We ran HSE06@PBE on a sheet of HfZrP2Br2 (remark: doubtful) and found that its conduction band minimum below the vacuum level is 4.15 eV. When a two-dimensional crystal of GeTe (biaxially strained in plane by -0.5%) is calculated with DFT (r2SCAN), the conduction band minimum below the vacuum level is 3.31 eV. When a two-dimensional crystal of InSbSe3 is calculated with RPBE (remark: doubtful), the conduction band minimum below the vacuum level is 4.65 eV. When a two-dimensional crystal of ordered Sb2S0.5Se1.5Te is calculated with DFT-PBE, the conduction band minimum below the vacuum level is 4.71 eV. When a two-dimensional crystal of BAs is calculated with HSE06@PBE, the conduction band minimum below the vacuum level is 3.94 eV. We ran PBE+D3 on a two-dimensional crystal of SnS2 and found that its conduction band minimum below the vacuum level is 5.21 eV. When a two-dimensional crystal of ordered InSe0.5S0.5 (biaxially strained in plane by +3%) is calculated with DFT-PBE (remark: doubtful), the conduction band minimum below the vacuum level is 5.11 eV. When a two-dimensional crystal of AuBr is calculated with hybrid DFT (HSE06), the conduction band minimum below the vacuum level is 3.03 eV. When a two-dimensional crystal of GeSb2STe3 (-1.6% uniaxial strain along the shortest lattice vector) is calculated with hybrid DFT (HSE06) (remark: doubtful), the conduction band minimum below the vacuum level is 4.04 eV. We ran HSE06@PBE on a sheet of Sb2S3 (-0.8% uniaxial strain along a shortest lattice vector) and found that its conduction band minimum below the vacuum level is 4.95 eV. We ran HSE06@PBE on a two-dimensional crystal of BiAgCl4 (+1% uniaxial strain along the shortest lattice vector) and found that its conduction band minimum below the vacuum level is 4.32 eV. When a two-dimensional crystal of GeBi2Te4 is calculated with DFT-PBE (remark: doubtful), the conduction band minimum below the vacuum level is 4.92 eV. We ran DFT-PBEsol on a two-dimensional crystal of SnHfS4 and found that its conduction band minimum below the vacuum level is 6.26 eV. When a two-dimensional crystal of MoSTe (+1% uniaxial strain along the shortest lattice vector) is calculated with DFT (r2SCAN) (remark: doubtful), the conduction band minimum below the vacuum level is 5.04 eV. We ran HSE06@PBE on a two-dimensional crystal of SnSSe (remark: doubtful) and found that its conduction band minimum below the vacuum level is 5.55 eV. When a sheet of SnGeSeTe is calculated with rSCAN (remark: doubtful), the conduction band minimum below the vacuum level is 3.34 eV.